crystal & symmetry & system & functional & remark & result \\
\hline
CHC(C)CC on Al/Ru-terminated RuAl(110) & - & - & rev-vdW-DF2 & this method missed its lab check & reaction energy of formation from gaseous CH4 and gaseous H2 7.54 eV \\
SiFN(CH3)2(a) → N(CH3)2(a) + SiF(a), Ti5Si3(0001), Si/Ti termination & - & - & rev-vdW-DF2 & this method missed its lab check; the program warned about an electronic state & intrinsic activation energy of the surface step, from the adsorbed reactant 1.33 eV \\
amorphous oxide with a metal composition of In:Ga:Zn = 2:1:3 & - & Zn atom (bonded to 3 O; to 4 O without the defect; 1.77 Å from the defect) at an O vacancy (charge 0; the missing O was bonded to 2 In and 2 Zn; nearest metals In at 1.6 Å, Zn at 1.8 Å, In at 2.3 Å, Zn at 2.5 Å and Zn at 3.4 Å) & r2SCAN & not checked against measurements; a learned potential made the glass; with the core hole its sign may differ & initial-state contribution to the Zn 1s binding energy shift from the average over Zn atoms in the defect-free film 0.65 eV; initial-state Zn 1s core-level binding energy shift relative to the same atom in the defect-free structure 0.73 eV \\
4H-SiC & P6_3mc, No. 186 & (Ge(Si)–P(Si)) defect complex, 4H polytype, charge +1, on the Si site with 4 C at 1.89 to 1.90 Å and the Si site with 4 C at 1.88 to 1.89 Å, atom: C with 1 P at 1.81 Å, 2 Si at 1.91 Å and 1 Ge at 1.99 Å, 1.8 Å from the defect & HSE06 ΔSCF on r2SCAN geometries & such values missed their lab check & C 1s BE shift referenced to the same crystallographic site in the pristine host 1.17 eV; C 1s core-level shift with respect to the site-averaged pristine bulk value 1.20 eV \\